DFT results

At the r2SCAN level, the (151) surface of LiMg3Zn in Cmcm shows a work function of 3.9 eV.